Computed values

[HSE] tetragonal MoRu2Si (P4/mmm), neutral Mo vacancy, supercell size: 32 atoms: DOS within ~0.4 eV of E_F = 0.383 states/eV per atom
[DFT-LDA] cubic VWMoRu (F-43m), neutral Mo antisite on the W site, supercell size: 32 atoms: DOS within ~0.4 eV of E_F = 1.055 states/eV per atom